First-principles data

Crystal	Space group	System	Method	Result
tetragonal Bi2Sr4O	I4mm	-	AMSET without the carriers' screening of phonons (r²SCAN's bands fitted to HSE06's, with spin-orbit coupling)	share of polar phonons in the pure crystal's scattering of holes at 600 K 95 %; ratio of the best axis's peak power factor with holes at 600 K by AMSET to the worst axis's at that doping 2.1; peak power factor with holes at 600 K by AMSET along the best axis 6.6 μW/(cm K²); conductivity with 10¹⁹ holes per cm³ at 600 K by AMSET 32 S/cm; mobility with 10¹⁹ holes per cm³ at 600 K by AMSET 20 cm²/(V s)
monoclinic MgCu2SiSe2S2	C2	-	AMSET without the carriers' screening of phonons (r²SCAN's bands fitted to HSE06's, with spin-orbit coupling)	share of polar phonons in the pure crystal's scattering of holes at 600 K 96 %; ratio of the best axis's peak power factor with holes at 600 K by AMSET to the worst axis's at that doping 2.2; peak power factor with holes at 600 K by AMSET along the best axis 23.4 μW/(cm K²); conductivity with 10¹⁹ holes per cm³ at 600 K by AMSET 11 S/cm; mobility with 10¹⁹ holes per cm³ at 600 K by AMSET 7 cm²/(V s)
monoclinic In5TlS6	P21/m	-	AMSET without the carriers' screening of phonons (r²SCAN's bands fitted to HSE06's, with spin-orbit coupling)	share of polar phonons in the pure crystal's scattering of holes at 600 K 97 %; ratio of the best axis's peak power factor with holes at 600 K by AMSET to the worst axis's at that doping 3.5; peak power factor with holes at 600 K by AMSET along the best axis 3.5 μW/(cm K²); conductivity with 10¹⁹ holes per cm³ at 600 K by AMSET 18 S/cm; mobility with 10¹⁹ holes per cm³ at 600 K by AMSET 11 cm²/(V s)
Al2SiSe	I-42d	-	AMSET without the carriers' screening of phonons (r²SCAN's bands fitted to HSE06's, with spin-orbit coupling)	share of polar phonons in the pure crystal's scattering of holes at 600 K 89 %; ratio of the best axis's peak power factor with holes at 600 K by AMSET to the worst axis's at that doping 1.2; peak power factor with holes at 600 K by AMSET along the best axis 44.6 μW/(cm K²); conductivity with 10¹⁹ holes per cm³ at 600 K by AMSET 33 S/cm; mobility with 10¹⁹ holes per cm³ at 600 K by AMSET 20 cm²/(V s)
anorpiment (arsenious sulfide)	-	-	AMSET without the carriers' screening of phonons (r²SCAN's bands fitted to HSE06's, with spin-orbit coupling)	share of polar phonons in the pure crystal's scattering of holes at 600 K 94 %; ratio of the best axis's peak power factor with holes at 600 K by AMSET to the worst axis's at that doping 2.3; peak power factor with holes at 600 K by AMSET along the best axis 7.1 μW/(cm K²); conductivity with 10¹⁹ holes per cm³ at 600 K by AMSET 11 S/cm; mobility with 10¹⁹ holes per cm³ at 600 K by AMSET 7 cm²/(V s)
cubic Cd3MgSe4	P-43m	-	AMSET without the carriers' screening of phonons (r²SCAN's bands fitted to HSE06's, with spin-orbit coupling)	share of polar phonons in the pure crystal's scattering of holes at 600 K 95 %; ratio of the best axis's peak power factor with holes at 600 K by AMSET to the worst axis's at that doping 1.0; peak power factor with holes at 600 K by AMSET along the best axis 8.7 μW/(cm K²); conductivity with 10¹⁹ holes per cm³ at 600 K by AMSET 12 S/cm; mobility with 10¹⁹ holes per cm³ at 600 K by AMSET 8 cm²/(V s)
monoclinic ScBi3S6	P21/m	temperature: 600, bands: hse06, carriers: holes, doping: 19	AMSET without the carriers' screening of phonons (r²SCAN's bands fitted to HSE06's, with spin-orbit coupling)	share of polar phonons in the pure crystal's scattering of holes at 600 K 97 %; rate at which polar phonons scatter holes in the pure crystal at 600 K 400.5 per ps; conductivity with 10¹⁹ holes per cm³ at 600 K by AMSET 4 S/cm; Seebeck coefficient with 10¹⁹ holes per cm³ at 600 K by AMSET 409 μV/K; ratio of the best axis's peak power factor with holes at 600 K by AMSET to the worst axis's at that doping 22.4
tetragonal Ga2GeTe	I-42d	-	AMSET without the carriers' screening of phonons (r²SCAN's bands fitted to HSE06's, with spin-orbit coupling)	share of polar phonons in the pure crystal's scattering of holes at 600 K 85 %; ratio of the best axis's peak power factor with holes at 600 K by AMSET to the worst axis's at that doping 1.1; peak power factor with holes at 600 K by AMSET along the best axis 34.1 μW/(cm K²); conductivity with 10¹⁹ holes per cm³ at 600 K by AMSET 143 S/cm; mobility with 10¹⁹ holes per cm³ at 600 K by AMSET 89 cm²/(V s)